Relaxed structures from a DFT study of interstitial O near the interface of orthorhombic Hf0.5Zr0.5O2(100) on amorphous SiO2

They can include metastable forms and reference structures, such as a clean host or a free molecule. Learned potentials proposed many of the starting structures, and made any amorphous part.

A periodic cell (Hf25O175Si37Zr25), relaxed in HSE06:
262
Lattice="11.3069 0 0 0.0483 11.343 0 0 0 25.8547" pbc="T T T"
O 8.648 5.941 0.011
O 9.664 8.037 0.004
O 11.159 10.325 0.044
O 2.862 6.033 0.184
O 6.806 1.199 0.278
O 9.343 1.96 0.286
O 4.912 7.769 0.253
O 7.162 8.824 0.348
O 4.943 4.224 0.431
O 0.301 6.803 0.358
O 2.399 10.957 0.414
Hf 1.082 4.99 0.946
Zr 2.413 1.87 0.959
Zr 9.124 4.162 0.973
Hf 3.465 9.291 1.092
Zr 11.27 8.65 1.174
Zr 4.648 5.942 1.293
Zr 6.92 10.752 1.27
Hf 10.482 0.666 1.448
Hf 5.918 2.848 1.385
Hf 8.215 7.439 1.418
O 4.251 1.672 1.777
O 8.844 10.779 1.758
O 10.923 3.734 1.854
O 6.576 6.275 1.919
O 1.814 8.455 1.928
O 5.264 10.124 2.166
O 2.03 3.45 2.441
O 7.699 3.352 2.445
O 0.948 1.134 2.47
O 8.881 5.642 2.612
O 9.913 7.965 2.561
O 3.262 5.621 2.689
O 4.127 7.956 2.687
O 11.055 10.266 2.693
O 6.487 1.006 2.781
O 0.724 6.139 2.961
O 7.492 8.789 2.974
O 3.009 10.747 3.016
O 9.804 1.669 3.119
O 5.324 4.04 3.054
Zr 4.579 0.523 3.569
Zr 0.273 2.887 3.632
Zr 7.065 5.139 3.677
Zr 2.406 7.329 3.651
Zr 9.301 9.727 3.739
Hf 5.661 8.598 3.93
Hf 7.957 1.838 4.04
Hf 3.454 4.099 4.026
Hf 10.315 6.323 4.025
Hf 1.262 10.909 3.994
O 3.53 2.002 4.455
O 10.36 4.275 4.537
O 5.854 6.576 4.492
O 1.277 8.828 4.53
O 8.156 11.14 4.549
O 5.107 10.357 4.942
O 0.527 1.309 5.032
O 7.32 3.589 5.078
O 2.77 5.834 5.139
O 9.592 8.122 5.059
O 1.705 3.569 5.239
O 8.49 5.853 5.236
O 3.97 8.101 5.278
O 10.745 10.403 5.283
O 6.23 1.317 5.366
O 4.708 4.293 5.724
O 0.212 6.564 5.716
O 6.981 8.844 5.663
O 2.513 11.122 5.704
O 9.196 2.062 5.764
Zr 2.324 1.821 6.287
Zr 9.121 4.11 6.314
Zr 4.588 6.371 6.298
Zr 0.091 8.652 6.285
Zr 6.876 10.9 6.276
Hf 10.374 0.662 6.619
Hf 8.128 7.456 6.596
Hf 3.66 9.697 6.601
Hf 5.875 2.902 6.674
Hf 1.378 5.158 6.669
O 6.438 6.273 7.124
O 1.937 8.605 7.147
O 4.144 1.786 7.193
O 10.958 4.018 7.182
O 8.687 10.874 7.188
O 0.839 1.161 7.59
O 9.9 7.985 7.645
O 5.405 10.271 7.617
O 7.639 3.464 7.73
O 3.156 5.693 7.702
O 11.042 10.246 7.834
O 1.998 3.425 7.946
O 8.782 5.72 7.851
O 4.28 8.013 7.876
O 6.528 1.192 8
O 0.768 6.309 8.341
O 7.528 8.615 8.32
O 9.787 1.789 8.427
O 5.257 3.996 8.428
O 3.08 10.856 8.366
Zr 6.951 5.247 8.922
Zr 2.514 7.462 8.891
Zr 9.237 9.768 8.889
Zr 4.749 0.669 8.955
Zr 0.19 2.91 8.956
Hf 1.236 10.845 9.149
Hf 10.22 6.447 9.186
Hf 5.717 8.732 9.285
Hf 7.942 1.955 9.359
Hf 3.437 4.066 9.358
O 5.716 6.644 9.691
O 1.223 8.796 9.661
O 10.331 4.384 9.835
O 3.554 1.998 10.002
O 8.323 11.309 9.986
O 0.663 1.243 10.096
O 9.612 8.186 10.233
O 5.195 10.499 10.222
O 2.741 5.857 10.261
O 7.317 3.736 10.416
O 8.427 6.001 10.406
O 10.73 10.408 10.369
O 6.212 1.484 10.642
O 1.62 3.57 10.635
O 3.904 8.233 10.553
O 7.033 8.988 10.942
O 11.324 6.583 11.016
O 9.172 2.242 11.148
O 4.676 4.34 11.053
O 2.283 10.871 11.118
Zr 0.132 8.694 11.45
Zr 2.184 1.577 11.515
Zr 9.052 4.306 11.5
Zr 4.464 6.436 11.452
Hf 9.98 0.435 11.671
Zr 6.745 10.994 11.682
Hf 8.238 7.588 11.836
Hf 1.235 5.29 11.859
Hf 5.911 3.073 12.113
O 6.391 6.415 12.156
O 1.82 8.267 12.291
Hf 3.349 9.528 12.321
O 10.868 4.014 12.527
O 0.275 1.506 12.594
O 8.453 11.154 12.603
O 3.01 5.841 12.834
O 9.895 8.211 12.883
O 3.462 1.011 12.972
O 8.782 5.835 12.994
O 10.96 10.356 12.95
O 6.079 1.294 13.139
O 5.166 10.422 13.072
O 7.453 3.843 13.229
O 4.623 7.772 13.183
O 1.888 3.293 13.281
Si 0.277 2.883 13.417
O 7.295 8.322 13.529
O 4.526 3.435 13.57
Si 6.114 7.276 13.57
Si 4.787 0.53 13.78
O 0.807 5.87 13.778
Si 10.336 9.301 14.026
Si 7.813 5.187 14.145
O 2.711 9.878 14.186
Si 2.283 6.141 14.326
Si 3.163 3.522 14.388
O 6.492 6.059 14.613
O 0.31 8.742 14.819
O 11.02 2.662 14.865
O 9.207 9.604 15.143
O 2.898 4.903 15.174
O 2.536 7.458 15.198
Si 1.878 8.943 15.186
O 4.752 0.674 15.405
O 2.86 2.364 15.48
O 8.685 5 15.487
O 0.351 0.288 15.996
Si 11.047 1.76 16.205
Si 4.092 1.824 16.37
O 5.051 3.136 16.545
O 9.51 7.354 16.468
O 9.499 1.561 16.62
Si 9.214 8.944 16.638
Si 9.395 5.768 16.735
O 1.787 9.552 16.703
O 10.788 5.01 17.061
Si 0.549 10.488 17.159
O 0.527 2.635 17.31
O 7.484 3.042 17.343
O 7.79 9.148 17.436
O 10.457 9.673 17.4
Si 6.024 3.55 17.767
O 3.656 1.375 17.869
Si 8.692 2.149 17.885
Si 11.068 3.807 18.123
O 8.61 5.551 18.112
O 6.078 5.124 18.169
O 0.862 11.316 18.516
O 8.089 0.931 18.738
O 9.727 3.087 18.712
Si 7.078 8.899 18.902
O 5.541 2.701 19.049
Si 7.319 5.79 19.013
O 5.468 9.037 19.205
Si 4.228 1.811 19.341
O 0.641 4.322 19.346
O 7.306 7.362 19.287
O 1.271 6.88 19.707
O 7.796 9.93 19.917
Si 8.458 0.027 20.02
Si 0.327 10.929 19.991
O 4.669 0.494 20.138
O 0.59 9.359 20.091
O 10.078 11.197 20.113
O 3.266 2.627 20.378
O 7.45 5.061 20.44
Si 1.144 5.416 20.386
O 3.101 8.676 20.432
Si 1.562 8.207 20.591
Si 4.703 8.759 20.631
O 2.609 5.061 20.927
O 0.986 0.433 21.15
O 5.062 4.308 21.17
O 8.013 0.809 21.335
Si 3.551 3.868 21.415
O 5.21 7.413 21.379
Si 4.675 0.134 21.722
Si 6.554 4.566 21.686
O 0.169 5.511 21.682
O 5.063 9.911 21.715
O 1.076 7.918 22.113
O 7.22 3.211 22.223
O 3.255 0.402 22.384
Si 7.233 1.625 22.45
O 5.735 1.043 22.528
Si 1.688 0.651 22.571
Si 0.441 6.609 22.847
O 6.425 5.67 22.86
Si 5.464 6.972 22.921
O 3.374 3.652 23.019
O 1.395 2.131 23.158
O 4.064 6.748 23.69
O 10.394 6.787 23.702
O 1.215 10.937 23.692
O 8.058 1.418 23.831
O 6.279 8.086 23.771
O 1.595 6.189 23.883
Si 2.505 2.854 24.134
Si 2.781 6.965 24.687
O 3.304 1.749 24.982
O 4.585 9.918 25.032
O 5.95 10.5 25.074
O 2.513 8.466 25.21
Si 5.865 8.75 25.166
Si 7.956 1.993 25.307
Si 10.177 6.478 25.294
Si 1.12 11.139 25.273
O 1.876 3.601 25.488
O 10.674 4.824 25.537
O 7.481 3.499 25.641
O 0.591 1.271 25.789

A periodic cell (Hf25O175Si37Zr25), relaxed in HSE06:
262
Lattice="11.3069 0 0 0.0483 11.343 0 0 0 25.8547" pbc="T T T"
O 6.676 1.165 0.145
O 9.669 7.984 0.075
O 11.189 10.262 0.067
O 2.878 6.009 0.179
O 4.996 7.647 0.233
O 7.236 8.802 0.171
O 9.275 1.867 0.296
O 0.338 6.79 0.343
O 4.904 4.165 0.412
O 2.426 10.941 0.4
Zr 2.413 1.838 0.957
Zr 9.128 4.113 0.956
Hf 1.099 4.977 0.96
Hf 3.566 9.35 1.123
Zr 11.309 8.607 1.22
Zr 6.882 10.779 1.211
Zr 4.655 5.868 1.305
Hf 5.915 2.817 1.369
Hf 10.458 0.608 1.456
Hf 8.277 7.342 1.477
O 4.246 1.634 1.784
O 10.924 3.697 1.841
O 6.602 6.196 1.892
O 1.86 8.458 1.916
O 8.784 10.768 1.856
O 7.7 3.344 2.436
O 2.026 3.415 2.447
O 5.365 10.09 2.369
O 0.941 1.092 2.465
O 8.91 5.62 2.6
O 9.95 7.925 2.603
O 6.492 1.049 2.729
O 3.23 5.594 2.676
O 4.165 7.925 2.668
O 11.036 10.238 2.703
O 5.305 4.046 3.024
O 0.727 6.129 2.953
O 7.515 8.639 2.967
O 3.039 10.728 3.01
O 9.806 1.649 3.116
Zr 4.625 0.513 3.598
Zr 0.272 2.854 3.623
Zr 2.434 7.325 3.63
Zr 7.06 5.118 3.675
Zr 9.272 9.701 3.744
Hf 7.962 1.82 4.025
Hf 3.441 4.079 4.024
Hf 10.335 6.301 4.046
Hf 5.67 8.602 3.951
Hf 1.273 10.882 3.984
O 3.526 1.983 4.459
O 10.364 4.248 4.532
O 5.846 6.544 4.483
O 1.272 8.802 4.517
O 8.118 11.117 4.549
O 0.529 1.284 5.026
O 5.085 10.35 5.012
O 7.316 3.562 5.067
O 2.771 5.818 5.132
O 9.591 8.095 5.08
O 1.702 3.549 5.239
O 8.492 5.827 5.229
O 6.207 1.3 5.336
O 3.969 8.085 5.265
O 10.735 10.384 5.276
O 4.706 4.271 5.716
O 0.215 6.543 5.727
O 6.992 8.836 5.661
O 2.496 11.094 5.705
O 9.191 2.036 5.757
Zr 2.324 1.798 6.282
Zr 9.122 4.086 6.309
Zr 4.589 6.353 6.286
Zr 0.09 8.64 6.28
Zr 6.868 10.896 6.289
Hf 10.377 0.641 6.614
Hf 8.136 7.436 6.596
Hf 3.665 9.684 6.609
Hf 5.87 2.885 6.667
Hf 1.385 5.137 6.668
O 6.438 6.253 7.115
O 1.937 8.582 7.141
O 4.145 1.761 7.189
O 10.958 3.999 7.177
O 8.688 10.855 7.185
O 0.838 1.145 7.59
O 5.414 10.249 7.645
O 7.637 3.448 7.722
O 3.161 5.673 7.698
O 9.907 7.969 7.651
O 8.784 5.703 7.846
O 11.045 10.23 7.829
O 2 3.407 7.941
O 4.282 7.995 7.868
O 6.53 1.174 7.984
O 0.773 6.285 8.343
O 7.531 8.592 8.319
O 9.785 1.777 8.421
O 5.257 3.976 8.42
O 3.08 10.842 8.365
Zr 6.95 5.234 8.914
Zr 2.513 7.447 8.883
Zr 9.235 9.752 8.887
Zr 4.752 0.654 8.96
Zr 0.19 2.897 8.951
Hf 1.235 10.834 9.148
Hf 10.223 6.434 9.183
Hf 5.716 8.721 9.286
Hf 7.944 1.942 9.354
Hf 3.437 4.053 9.352
O 5.717 6.629 9.685
O 1.225 8.784 9.657
O 10.33 4.372 9.83
O 3.552 1.984 9.997
O 8.32 11.297 9.978
O 0.656 1.23 10.098
O 9.614 8.174 10.233
O 5.184 10.486 10.237
O 2.743 5.844 10.257
O 7.316 3.725 10.411
O 8.427 5.99 10.4
O 10.73 10.395 10.364
O 3.905 8.22 10.545
O 6.21 1.472 10.633
O 1.619 3.558 10.626
O 7.036 8.981 10.937
O 4.676 4.329 11.047
O 11.327 6.574 11.013
O 9.173 2.233 11.141
O 2.282 10.864 11.116
Zr 4.465 6.426 11.445
Zr 0.135 8.684 11.447
Zr 2.184 1.568 11.511
Zr 9.053 4.298 11.494
Hf 9.987 0.429 11.665
Zr 6.746 10.985 11.683
Hf 8.242 7.58 11.831
Hf 1.239 5.281 11.852
Hf 5.913 3.067 12.108
O 6.392 6.409 12.151
O 1.824 8.264 12.289
Hf 3.355 9.523 12.318
O 10.869 4.009 12.52
O 0.276 1.502 12.598
O 8.457 11.149 12.596
O 3.011 5.84 12.829
O 9.895 8.208 12.881
O 10.963 10.352 12.944
O 3.465 1.01 12.967
O 8.784 5.829 12.987
O 6.081 1.291 13.135
O 5.169 10.419 13.08
O 7.455 3.839 13.226
O 4.625 7.77 13.175
O 1.894 3.297 13.266
Si 0.284 2.884 13.412
O 7.297 8.318 13.522
O 4.53 3.436 13.566
Si 6.115 7.272 13.564
Si 4.789 0.531 13.78
O 0.807 5.869 13.769
Si 10.333 9.302 14.02
Si 7.815 5.185 14.14
O 2.71 9.879 14.181
Si 2.281 6.144 14.319
Si 3.164 3.528 14.378
O 6.492 6.055 14.607
O 0.305 8.746 14.816
O 11.048 2.683 14.869
O 9.203 9.615 15.133
O 2.897 4.907 15.166
O 2.53 7.461 15.194
Si 1.873 8.947 15.181
O 4.753 0.689 15.405
O 2.851 2.369 15.468
O 8.687 5.009 15.483
O 0.346 0.305 16.006
Si 11.046 1.779 16.206
Si 4.086 1.843 16.361
O 5.033 3.166 16.528
O 9.51 7.368 16.454
O 9.487 1.599 16.586
Si 9.208 8.956 16.629
Si 9.39 5.785 16.731
O 1.781 9.562 16.697
O 10.778 5.022 17.07
Si 0.544 10.497 17.16
O 0.512 2.644 17.329
O 7.464 3.082 17.312
O 7.782 9.155 17.427
O 10.447 9.688 17.394
Si 6.008 3.596 17.742
Si 8.664 2.174 17.846
O 3.656 1.407 17.866
Si 11.043 3.817 18.134
O 6.064 5.172 18.134
O 8.597 5.59 18.107
O 0.859 11.309 18.527
O 8.05 0.94 18.669
O 9.69 3.099 18.7
Si 7.052 8.926 18.888
O 5.525 2.769 19.04
Si 7.299 5.823 18.999
O 5.434 9.065 19.162
Si 4.224 1.862 19.333
O 7.278 7.392 19.298
O 0.597 4.327 19.372
O 1.225 6.89 19.702
O 7.754 9.971 19.9
Si 8.416 0.072 19.976
Si 0.281 10.935 19.989
O 4.686 0.554 20.131
O 0.493 9.356 20.091
O 10.038 11.254 20.08
O 3.26 2.668 20.372
O 7.422 5.066 20.412
Si 1.108 5.433 20.397
O 3.035 8.73 20.365
Si 1.509 8.229 20.57
Si 4.64 8.796 20.574
O 2.577 5.088 20.932
O 0.946 0.409 21.166
O 5.029 4.375 21.208
O 7.96 0.902 21.258
O 5.119 7.44 21.324
Si 3.524 3.901 21.424
Si 4.657 0.166 21.706
Si 6.536 4.623 21.684
O 0.148 5.537 21.702
O 5.005 9.935 21.667
O 1.067 7.943 22.106
O 7.162 3.259 22.251
O 3.233 0.435 22.361
Si 7.207 1.665 22.426
O 5.728 1.033 22.544
Si 1.663 0.641 22.578
O 6.461 5.789 22.81
Si 0.438 6.642 22.858
Si 5.41 7.022 22.863
O 3.33 3.65 23.018
O 1.355 2.117 23.169
O 4.061 6.676 23.662
O 10.393 6.806 23.721
O 6.093 8.253 23.689
O 1.226 10.911 23.7
O 8.071 1.437 23.778
O 1.595 6.237 23.892
Si 2.475 2.838 24.135
Si 2.816 6.956 24.694
O 3.279 1.727 24.968
O 2.686 8.478 25.204
Si 5.77 8.72 25.173
Si 7.913 1.942 25.274
Si 10.192 6.452 25.304
O 7.753 9.964 25.308
Si 1.125 11.104 25.284
O 1.863 3.579 25.498
O 10.693 4.808 25.543
O 7.472 3.454 25.642
O 5.115 10.106 25.637
O 0.57 1.226 25.8
O 8.654 5.891 25.849

A periodic cell (Hf25O175Si37Zr25, charge -1, net moment 1 μB), relaxed in HSE06:
262
Lattice="11.3069 0 0 0.0483 11.343 0 0 0 25.8547" pbc="T T T"
O 9.693 7.958 0.059
O 11.259 10.203 0.091
O 6.483 1.165 0.152
O 2.873 5.985 0.153
O 4.917 7.624 0.227
O 0.354 6.758 0.321
O 7.224 8.773 0.328
O 9.341 1.945 0.42
O 4.916 4.165 0.386
O 2.49 10.926 0.382
Zr 9.094 4.07 0.929
Zr 2.42 1.816 0.959
Hf 1.085 4.957 0.968
Hf 3.59 9.298 1.079
Zr 6.862 10.764 1.137
Zr 11.314 8.548 1.237
Hf 5.944 2.813 1.33
Zr 4.635 5.837 1.313
Hf 10.466 0.561 1.436
Hf 8.232 7.367 1.438
O 4.23 1.646 1.806
O 10.914 3.725 1.873
O 6.578 6.189 1.885
O 1.889 8.456 1.906
O 8.771 10.733 1.858
O 5.372 10.078 2.36
O 0.931 1.068 2.453
O 7.684 3.344 2.473
O 2.014 3.385 2.457
O 8.881 5.609 2.616
O 9.922 7.917 2.594
O 6.506 1.027 2.722
O 3.167 5.577 2.653
O 4.173 7.903 2.674
O 11.036 10.203 2.716
O 0.701 6.171 2.947
O 5.275 4.081 3.01
O 3.039 10.729 3.028
O 9.81 1.61 3.132
O 7.527 8.581 3.06
Zr 4.629 0.507 3.574
Zr 0.245 2.835 3.612
Zr 2.431 7.321 3.624
Zr 7.056 5.118 3.658
Zr 9.258 9.68 3.74
Hf 5.671 8.596 3.95
Hf 7.957 1.81 4.017
Hf 3.431 4.063 4.008
Hf 10.3 6.295 4.025
Hf 1.27 10.869 3.978
O 3.528 1.972 4.473
O 10.356 4.241 4.545
O 5.83 6.537 4.501
O 1.27 8.791 4.521
O 8.113 11.103 4.562
O 0.528 1.266 5.029
O 5.082 10.347 5.016
O 7.306 3.558 5.077
O 2.767 5.807 5.123
O 9.586 8.083 5.088
O 1.69 3.539 5.242
O 8.477 5.821 5.242
O 6.203 1.297 5.336
O 3.955 8.081 5.271
O 10.726 10.368 5.284
O 4.692 4.26 5.721
O 0.203 6.531 5.727
O 6.968 8.829 5.701
O 2.482 11.08 5.72
O 9.186 2.03 5.765
Zr 2.321 1.788 6.27
Zr 9.114 4.08 6.299
Zr 4.584 6.343 6.271
Zr 0.085 8.624 6.271
Zr 6.862 10.891 6.282
Hf 10.374 0.628 6.602
Hf 8.127 7.429 6.595
Hf 3.663 9.677 6.602
Hf 5.866 2.881 6.657
Hf 1.373 5.129 6.653
O 6.428 6.246 7.127
O 1.931 8.575 7.146
O 4.14 1.754 7.196
O 10.951 3.994 7.185
O 8.681 10.851 7.196
O 0.827 1.14 7.591
O 7.629 3.443 7.73
O 3.148 5.668 7.696
O 9.897 7.965 7.656
O 5.406 10.247 7.654
O 11.041 10.221 7.83
O 1.994 3.399 7.945
O 8.778 5.697 7.852
O 4.277 7.99 7.874
O 6.526 1.169 7.987
O 0.764 6.281 8.344
O 7.527 8.582 8.34
O 9.778 1.77 8.43
O 5.25 3.973 8.424
O 3.075 10.837 8.372
Zr 0.181 2.891 8.942
Zr 6.941 5.232 8.909
Zr 2.504 7.441 8.872
Zr 9.231 9.748 8.881
Zr 4.743 0.65 8.953
Hf 1.227 10.832 9.138
Hf 10.216 6.432 9.178
Hf 7.936 1.941 9.347
Hf 3.428 4.053 9.341
Hf 5.708 8.72 9.283
O 5.707 6.627 9.693
O 1.222 8.78 9.661
O 10.323 4.369 9.833
O 3.548 1.983 10.001
O 8.315 11.295 9.989
O 0.654 1.225 10.098
O 9.608 8.171 10.239
O 5.179 10.485 10.242
O 2.737 5.841 10.258
O 7.307 3.722 10.415
O 8.418 5.989 10.401
O 10.723 10.392 10.36
O 6.205 1.471 10.636
O 1.611 3.556 10.628
O 3.896 8.219 10.555
O 4.668 4.327 11.05
O 11.322 6.572 11.013
O 7.024 8.979 10.951
O 9.164 2.233 11.144
O 2.277 10.86 11.119
Zr 4.46 6.423 11.443
Zr 0.129 8.683 11.44
Zr 2.178 1.566 11.504
Zr 9.047 4.296 11.487
Hf 9.973 0.427 11.655
Zr 6.741 10.984 11.68
Hf 1.234 5.279 11.846
Hf 8.235 7.578 11.828
Hf 5.906 3.065 12.099
O 6.387 6.404 12.154
O 1.813 8.264 12.299
Hf 3.348 9.518 12.31
O 10.862 4.011 12.517
O 0.266 1.501 12.593
O 8.452 11.149 12.602
O 3.002 5.84 12.829
O 9.888 8.209 12.882
O 10.961 10.354 12.936
O 3.454 1.012 12.971
O 8.778 5.827 12.984
O 6.072 1.29 13.137
O 5.158 10.416 13.08
O 7.447 3.835 13.227
O 4.619 7.763 13.182
O 1.885 3.295 13.268
Si 0.275 2.883 13.403
O 7.294 8.309 13.532
O 4.523 3.435 13.567
Si 6.109 7.266 13.565
Si 4.778 0.528 13.776
O 0.797 5.867 13.769
Si 10.327 9.309 14.011
Si 7.807 5.182 14.132
O 2.706 9.876 14.184
Si 2.27 6.144 14.317
Si 3.157 3.528 14.376
O 6.485 6.048 14.609
O 0.293 8.754 14.821
O 11.029 2.685 14.859
O 9.197 9.636 15.121
O 2.889 4.907 15.165
O 2.512 7.459 15.199
Si 1.863 8.95 15.181
O 4.741 0.68 15.404
O 2.845 2.37 15.471
O 8.687 5.013 15.473
O 0.344 0.315 15.999
Si 11.042 1.788 16.199
Si 4.082 1.838 16.358
O 9.481 7.389 16.448
O 5.039 3.155 16.514
O 9.488 1.601 16.596
Si 9.19 8.981 16.615
Si 9.384 5.801 16.714
O 1.767 9.568 16.699
O 10.778 5.05 17.053
Si 0.532 10.508 17.156
O 0.512 2.667 17.31
O 7.466 3.079 17.315
O 7.761 9.204 17.401
O 10.432 9.702 17.387
Si 6.006 3.596 17.728
O 3.657 1.41 17.867
Si 8.672 2.184 17.857
Si 11.048 3.843 18.114
O 6.055 5.178 18.093
O 8.592 5.59 18.088
O 0.836 11.335 18.518
O 8.07 0.957 18.693
O 9.701 3.124 18.691
Si 7.04 8.956 18.865
O 5.519 2.784 19.033
Si 7.283 5.842 18.957
O 7.26 7.414 19.221
O 5.43 9.099 19.179
Si 4.225 1.87 19.336
O 0.611 4.356 19.343
O 1.26 6.91 19.699
O 7.769 9.97 19.886
Si 8.421 0.073 19.996
Si 0.289 10.946 19.991
O 4.693 0.565 20.134
O 0.538 9.371 20.065
O 10.042 11.241 20.106
O 3.258 2.675 20.371
O 7.396 5.121 20.381
Si 1.115 5.451 20.385
O 3.066 8.732 20.428
Si 1.529 8.241 20.585
Si 4.673 8.821 20.614
O 2.573 5.09 20.93
O 0.954 0.416 21.167
O 5.016 4.397 21.194
O 7.94 0.871 21.28
Si 3.52 3.907 21.429
O 5.196 7.48 21.356
Si 4.671 0.195 21.718
Si 6.529 4.643 21.652
O 0.141 5.551 21.674
O 5.048 9.969 21.694
O 7.184 3.276 22.138
O 1.034 7.958 22.102
O 3.237 0.438 22.354
Si 7.21 1.704 22.427
O 5.717 1.094 22.546
Si 1.668 0.636 22.586
O 6.472 5.769 22.812
Si 0.433 6.639 22.852
Si 5.457 7.029 22.896
O 3.321 3.651 23.018
O 1.355 2.11 23.172
O 4.075 6.701 23.644
O 10.39 6.774 23.715
O 1.249 10.888 23.695
O 8.069 1.549 23.759
O 6.194 8.188 23.768
O 1.615 6.231 23.851
Si 2.473 2.833 24.142
Si 2.824 6.948 24.682
O 3.286 1.725 24.964
O 2.655 8.471 25.184
Si 10.182 6.424 25.303
Si 5.888 8.633 25.275
Si 1.169 11.057 25.287
Si 7.973 1.644 25.363
O 8.443 11.222 25.419
O 1.852 3.561 25.504
O 10.682 4.785 25.542
O 5.215 10.066 25.596
O 7.499 3.267 25.71
O 0.59 1.175 25.79
O 8.633 5.877 25.835
